Simulation summary

Formula, Space group, Case, Functional, DOS within ~0.2 eV of EF [states/eV per atom], E_strained − E_unstrained [meV per atom], avg. in-plane stress (+ = tension) [GPa]
ScSnTe, "P4/nmm, no. 129", +1% biaxial strain in the (001) plane, TM, 0.515, 2.165, 1.558